compound  space group  system  functional  surface energy [J/m²]
Lu6Mn23  Fm-3m  (111) surface  DFT (r2SCAN)  1.69
NaPrTe₂  R3̄m, No. 166  (101̄4) face  r2SCAN+rVV10  0.43
Na₂SiTeO₆  R3, No. 146  (0001) face  DFT (r2SCAN)  0.41
Nb₄FeP  P4/nbm, No. 125  (110) face  DFT (r2SCAN)  2.70
Co2MnSn  Fm-3m  (311) surface  DFT (r2SCAN)  1.72
Ag2InGaTe4  I-4  (102) surface  r2SCAN+rVV10  0.43
Mo₆Fe₇ mu phase  -  (101̄1) face  DFT (r2SCAN)  2.84
ZnAl₂Se₂S₂  Imma, No. 74  (110) face  DFT (r2SCAN)  0.57
V₄GaC₂  P6₃/mmc, No. 194  (202̄1) face  DFT (r2SCAN)  2.54
CaPt₄Ge₂  P4₂/mnm, No. 136  (201) face  DFT (r2SCAN)  1.20
Li₂Mg₃Si₂  R3m, No. 160  (112̄0) face  DFT (r2SCAN)  0.84
Fe₁₃Rh₃  P4/mmm, No. 123  (100) face  DFT (r2SCAN)  2.56